DFT results

compound	space group	theory	result	experiment
Mn3B4	Immm, #71	DFT-r2SCAN	ρ 6.07 g/cm3; decomposition energy ΔE_d (compound minus competing phases) 20 meV per atom; crystal binding energy relative to isolated atoms 5.31 eV atom⁻¹; Fermi-level density of states 0.26 per eV per atom	density = 5.9 g/cm³ (Ta3B4 type, directly measured, not X-ray, direct density measurement)
CsCr2Cl6	Cm, #8	r2SCAN+U	computed energy gap 0.9 eV	-
ZrMnIr2	Fm-3m, #225	DFT-r2SCAN	V/N 16 Å^3/atom	-
AgSc3Ru2Te3	Imm2, #44	DFT-r2SCAN	ρ 7.13 g/cm3; decomposition energy ΔE_d (compound minus competing phases) 228 meV per atom; crystal binding energy relative to isolated atoms 4.53 eV atom⁻¹	-